Calculated properties

formula & system & theory & remark & C_Q (e²qQ/h) of ¹⁷O [MHz] & electric-field-gradient (EFG) asymmetry η \\
\hline
low-density a-InGaZnO$_4$ model with ρ = 5.53 g·cm⁻³ & O atom (neighbours Ga at 1.88 Å (which has 4 O), Zn at 2.00 Å (4 O), In at 2.15 Å (6 O); 3.93 Å from the defect) at an O vacancy holding two H (charge 0; as two H on metals; the missing O was bonded to 1 Ga and 2 Zn; nearest metals Zn at 1.7 Å, Ga at 2.2 Å, Zn at 2.6 Å, Zn at 3.3 Å and Ga at 3.7 Å) & HSE06 on r2SCAN geometries & such values missed their lab check; a learned potential made the glass; includes a lasting rearrangement of the glass; the sign means little, as η is near 1 & 3.32 & 0.85 \\